Computed values

Task: estimate the r²SCAN result for the (11-20) surface of CsReF6 [R-3] (12.1 Å film).
Answer: magnetic moment 0.25 μB/atom

Task: estimate the PBEsol result for the (001) Ba2 S4 V1 surface [I4/mmm] (15.6 Å film).
Answer: magnetic moment 0.10 μB/atom

Task: estimate the HISS result for the (110) Al1 Ni1 Rh2 surface [Fm-3m] (8.3 Å film).
Answer: magnetic moment 0.51 μB/atom

Task: estimate the MS-B86bl result for Co1 Cu2 Sc3 [P4/mmm].
Answer: magnetic moment 0.09 μB/atom